According to DD-RSH-CAM, Ba$_2$SeH$_2$ in I4/mmm, no. 139 has a computed band gap of 3.66 eV.